Computed values

β-cristobalite SiO₂ (No. 122) / AM05 / energy relative to the rutile phase: -114.3 meV atom⁻¹